First-principles data

1. wurtzite AlN (P63mc), Ag on Al's site, charge -2: r2SCAN Ag off-centering distance d$_{off}$ 0.14 angstrom